Crystal; Space group; Method; Result
SrCaPb₂Br₈; P2/m, No. 10; r²SCAN + spin-orbit coupling; "spin-splitting energy ΔE (VB) 0.00 meV; coefficient α of the SOC-induced valence-band spin splitting 0.00 eV Å; energy separation of the spin-split conduction bands 0.00 meV; conduction-band spin-splitting constant α 0.00 eV Å"
C₈H₈Cl₂N₄Pd; P-1, No. 2; r²SCAN + spin-orbit coupling; "spin-splitting energy ΔE (VB) 0.00 meV; coefficient α of the SOC-induced valence-band spin splitting 0.00 eV Å; energy separation of the spin-split conduction bands 0.00 meV; conduction-band spin-splitting constant α 0.00 eV Å"
MgB₁₂C₂; C2/c, No. 15; r²SCAN + spin-orbit coupling; "spin-splitting energy ΔE (VB) 0.00 meV; coefficient α of the SOC-induced valence-band spin splitting 0.00 eV Å; energy separation of the spin-split conduction bands 0.00 meV; conduction-band spin-splitting constant α 0.00 eV Å"
C17H17N3O4; P1; r²SCAN + spin-orbit coupling; "spin-splitting energy ΔE (VB) 0.00 meV; energy separation of the spin-split conduction bands 0.00 meV"
NaLi2VS4; I-42m; r²SCAN + spin-orbit coupling; "spin-splitting energy ΔE (VB) 0.00 meV; energy separation of the spin-split conduction bands 0.00 meV"
Rb2TiAt6; Fm-3m; r²SCAN + spin-orbit coupling; "spin-splitting energy ΔE (VB) 0.00 meV; coefficient α of the SOC-induced valence-band spin splitting 0.00 eV Å; energy separation of the spin-split conduction bands 0.00 meV; conduction-band spin-splitting constant α 0.00 eV Å"
Cs₂Li₂HfS₄; C2/m, No. 12; r²SCAN + spin-orbit coupling; "spin-splitting energy ΔE (VB) 0.00 meV; coefficient α of the SOC-induced valence-band spin splitting 0.00 eV Å; energy separation of the spin-split conduction bands 0.00 meV; conduction-band spin-splitting constant α 0.00 eV Å"
Na4BeF6; Cc; r²SCAN + spin-orbit coupling; "spin-splitting energy ΔE (VB) 2 meV; energy separation of the spin-split conduction bands 0.00 meV"
Tl2BeCl4; P21/m; r²SCAN + spin-orbit coupling; "spin-splitting energy ΔE (VB) 0.00 meV; coefficient α of the SOC-induced valence-band spin splitting 0.00 eV Å; energy separation of the spin-split conduction bands 0.00 meV; conduction-band spin-splitting constant α 0.00 eV Å"
Li₄US₅; I4/m, No. 87; r²SCAN + spin-orbit coupling; "spin-splitting energy ΔE (VB) 0.00 meV; coefficient α of the SOC-induced valence-band spin splitting 0.00 eV Å; energy separation of the spin-split conduction bands 0.00 meV; conduction-band spin-splitting constant α 0.00 eV Å"
C12H11Cl2HgNO3; P-1; r²SCAN + spin-orbit coupling; "spin-splitting energy ΔE (VB) 0.00 meV; coefficient α of the SOC-induced valence-band spin splitting 0.00 eV Å; energy separation of the spin-split conduction bands 0.00 meV; conduction-band spin-splitting constant α 0.00 eV Å"
otavite (cadmium carbonate); R-3c, No. 167; r²SCAN + spin-orbit coupling; "spin-splitting energy ΔE (VB) 0.00 meV; coefficient α of the SOC-induced valence-band spin splitting 0.00 eV Å; energy separation of the spin-split conduction bands 0.00 meV; conduction-band spin-splitting constant α 0.00 eV Å"
SrCaAgSb; F-43m; r²SCAN + spin-orbit coupling; "spin-splitting energy ΔE (VB) 12 meV; coefficient α of the SOC-induced valence-band spin splitting 0.99 eV Å; energy separation of the spin-split conduction bands 0.00 meV"
NASICON-type silver titanium phosphate; -; r²SCAN + spin-orbit coupling; "spin-splitting energy ΔE (VB) 0.00 meV; coefficient α of the SOC-induced valence-band spin splitting 0.00 eV Å; energy separation of the spin-split conduction bands 0.00 meV; conduction-band spin-splitting constant α 0.00 eV Å"
HfZr₂Se₆; P-3m1, No. 164; r²SCAN + spin-orbit coupling; "spin-splitting energy ΔE (VB) 0.00 meV; coefficient α of the SOC-induced valence-band spin splitting 0.00 eV Å; energy separation of the spin-split conduction bands 0.00 meV; conduction-band spin-splitting constant α 0.00 eV Å"
RaSn₃Br₈; R-3m, No. 166; r²SCAN + spin-orbit coupling; "spin-splitting energy ΔE (VB) 0.00 meV; coefficient α of the SOC-induced valence-band spin splitting 0.00 eV Å; energy separation of the spin-split conduction bands 0.00 meV; conduction-band spin-splitting constant α 0.00 eV Å"
Li6AsS5At; P1; r²SCAN + spin-orbit coupling; "spin-splitting energy ΔE (VB) 1 meV; coefficient α of the SOC-induced valence-band spin splitting 0.07 eV Å; energy separation of the spin-split conduction bands 0.00 meV"
Cu₂SiO₃; Cmc2₁, No. 36; r²SCAN + spin-orbit coupling; "spin-splitting energy ΔE (VB) 0.00 meV; energy separation of the spin-split conduction bands 0.00 meV"
Ga₄GeSe₇; Pc, No. 7; r²SCAN + spin-orbit coupling; "spin-splitting energy ΔE (VB) 10 meV; coefficient α of the SOC-induced valence-band spin splitting 0.26 eV Å; energy separation of the spin-split conduction bands 0.00 meV; conduction-band spin-splitting constant α 0.13 eV Å"
AcIO₅; C2/c, No. 15; r²SCAN + spin-orbit coupling; "spin-splitting energy ΔE (VB) 0.00 meV; coefficient α of the SOC-induced valence-band spin splitting 0.00 eV Å; energy separation of the spin-split conduction bands 0.00 meV; conduction-band spin-splitting constant α 0.00 eV Å"
C₁₂H₁₃N₃O; P-1, No. 2; r²SCAN + spin-orbit coupling; "spin-splitting energy ΔE (VB) 0.00 meV; coefficient α of the SOC-induced valence-band spin splitting 0.00 eV Å; energy separation of the spin-split conduction bands 0.00 meV; conduction-band spin-splitting constant α 0.00 eV Å"
TlBrF₂; C2/m, No. 12; r²SCAN + spin-orbit coupling; "spin-splitting energy ΔE (VB) 0.00 meV; coefficient α of the SOC-induced valence-band spin splitting 0.00 eV Å; energy separation of the spin-split conduction bands 0.00 meV; conduction-band spin-splitting constant α 0.00 eV Å"
Sr8PtSi2O14; C2; r²SCAN + spin-orbit coupling; "spin-splitting energy ΔE (VB) 9 meV; energy separation of the spin-split conduction bands 0.00 meV"
TlLaS2; R-3m; r²SCAN + spin-orbit coupling; "spin-splitting energy ΔE (VB) 0.00 meV; coefficient α of the SOC-induced valence-band spin splitting 0.00 eV Å; energy separation of the spin-split conduction bands 0.00 meV; conduction-band spin-splitting constant α 0.00 eV Å"